Task: estimate the binary-encounter-Bethe (BEB) theory on G0W0 levels//ωB97X-D3(BJ) result for gaseous SiCl(NMe2) (name: chloro(dimethylamido)silicon) (remark: not checked against measurements).
Answer: total electron impact ionisation cross-section at 10 eV 0.185 Å², total electron impact ionisation cross-section at 12 eV 0.909 Å², total electron impact ionisation cross-section at 15 eV 2.69 Å², total electron impact ionisation cross-section at 20 eV 6.22 Å², total electron impact ionisation cross-section at 30 eV 11.1 Å² and total electron impact ionisation cross-section at 50 eV 14.7 Å²

Task: estimate the RPBE//rev-vdW-DF2 result for the reaction HI* → H* + I* on Mo(110) precovered with 10.7 F per nm² (1.12 nm² cell) (remark: not checked against measurements; an adsorbed state may be short-lived; the layer rearranges into a higher form than its reference, and a lower one may exist; the layer has a lower arrangement that the search missed).
Answer: energy of reaction with all species adsorbed separately -2.23 eV

Q: What does PBEsol ΔSCF on r2SCAN+rVV10 geometries give for a C atom (in C2H6In; bonded to 3 H and In; one of 2 alike) of the adsorbed product of the step O-H* + InMe3 → O-InMe2* + CH4 on (0001) surface of α-quartz (SiO2) with 9.7 geminal silanol groups per nm² (adsorption density 0.70 nm⁻²) (remark: its lab check passed, but had no case like this; the product may have lower forms)?
A: The binding energy Eb of the carbon 1s level with respect to the vacuum level of the surface without adsorbates (calibrated to one measured line) is 289.49 eV.

Q: What does HSE06 give for an As vacancy near the interface of Al2O3 on As-terminated GaAs(001) (6.5 Å into the GaAs from interface 1, the upper As-terminated (001) face of GaAs against Al2O3, at a site bonded to 4 Ga) (remark: one site in one model)?
A: The total spin magnetization in charge state +2 is 1 Bohr magnetons, the shortest distance between Ga atoms on opposite sides of the vacancy, charge state +2 is 4.19 Å and the Hirshfeld spin population of the most spin-polarized atom, Ga, charge state +2 is 0.34 Bohr magnetons.

Q: What does r2SCAN+rVV10 on rev-vdW-DF2 geometries give for an ordered monolayer of the phosphonic acid C4H11O3P (R-PO(OH)2 → RPO3H* + ½ H2, R = butyl) on bare θ-TaN(0001), ending in Ta (3.36 molecules per nm², 1 per cell) (remark: not checked against measurements; the uncoated surface has a lower, rebuilt form; a packing that reacted further is lower, so the layer may not last)?
A: The energy of reaction per attached molecule starting from the unfunctionalised substrate and the gas (negative if downhill) is -3.42 eV.

Task: estimate the HSE06 on r2SCAN geometries result for an In atom (bonded to 5 O; 3.46 Å from the defect) at interstitial H (charge +1; as a hydroxyl; nearest metals Ga at 2.4 Å, In at 2.6 Å, Ga at 2.9 Å, In at 2.9 Å and In at 3.1 Å) in amorphous In-Ga oxide (In:Ga = 2:1) (remark: such values missed their lab check, which had only other elements; a learned potential made the glass).
Answer: ¹¹⁵In quadrupolar coupling constant C_Q 241 MHz

Q: What does r²SCAN give for Ni interstitial in a-Al3O3N (q = 0 e, averaged over the simulation cells) (remark: not checked against measurements; a learned potential made the glass; a lower path may be missing)?
A: The activation barrier for moving 10 Å from the ground-state site is 2.22 eV.

Q: What does r2SCAN+rVV10 give for an antipolar Pbca Hf0.5Zr0.5O2 (001) slab in vacuum (6 cation layers) (indexed on a 10.0 × 5.2 × 5.1 Å cell, Hf and Zr in alternate planes, bare, doped with 1 Si for Hf per 53 Å² cell, dopants in the second cation layer) (remark: this method missed its lab check)?
A: The segregation energy relative to the film center (negative = favorable) is -1.377 eV per Si.

Task: estimate the PBE0-D3(BJ)//ωB97X-D3(BJ) result for the gas-phase ion-pair formation e⁻ + MnCp(CO)(SMe2) → MnCp(CO)⁻ + Me2S⁺ + e⁻ (remark: not checked against measurements).
Answer: thermodynamic energy threshold E_thr at 0 K 8.48 eV

Task: estimate the transition-state theory on HSE06-D3(BJ)//r2SCAN+rVV10 result for the reaction H2(g) + Cl* → H* + HCl(g) (exchange with a surface group; the molecule's H atom bonds to the surface group's Cl atom, and the rest of the molecule stays on the surface) at a surface In atom on otherwise clean InSb(110) surface (H* on an Sb next to the site, 1.80 nm² cell) (remark: not checked against measurements; the products lie above the transition state).
Answer: common logarithm of the barrier-crossing frequency per free site, in s⁻¹, from the gas at 1 Torr and 300 °C -3.8, common logarithm of the barrier-crossing frequency per free site, in s⁻¹, from the gas at 1 Torr and 400 °C -2.6 and common logarithm of the barrier-crossing frequency per free site, in s⁻¹, from the gas at 1 Torr and 500 °C -1.8

Q: What does HSE06 on r2SCAN geometries give for the 4H polytype of SiC (P6₃mc) with cadmium substituted for 6.25% of its silicon atoms (3.0×10²¹ dopants per cm³) (periodic neutral impurity centers of 3m symmetry, hexagonal site with a first shell of 4 C, pristine r2SCAN lattice vectors, non-SOC calculation) (remark: not checked against measurements; another form is close in energy, and other methods may prefer it; the valence band edge is ill-defined)?
A: The shift of the lowest majority-spin VBM-derived level upon doping is -0.236 eV, the spectral weight, lowest split VBM level (majority spin) is 69 %, the energy of the second-lowest majority-spin VBM-derived level relative to the undoped VBM is 1.306 eV and the share of the valence-band-edge spectral weight in its second-lowest split component (majority spin) is 19 %.

Q: What does HISS give for Pt on Si's site near the interface of SiO2 on Si0.75Ge0.25(001) strained to Si (distance from interface 1 into the Si0.75Ge0.25: 3.4 Å) (remark: one site in one model)?
A: The defect transition level (0/-1) above EV of Si0.75Ge0.25 is 0.75 eV.